Formula  Case  Method  Remark  Isotropic ⁶⁹Ga hyperfine coupling a [MHz]  Axial ⁶⁹Ga hyperfine coupling b (A∥ = a + 2b) [MHz]
gallium nitride  B-for-Ga substitution neighboring an As-for-N substitution, charge +1, spin 1/2, about Cs symmetry, nucleus: Ga with 4 N at 1.93 to 2.01 Å, 4.77 Å from the atom with the most spin, mean of 2 alike  r2SCAN on HSE06 geometries  the isotropic part lacks core polarization; in a test radical the isotropic part was over 25% off the all-electron value  12.6  7.23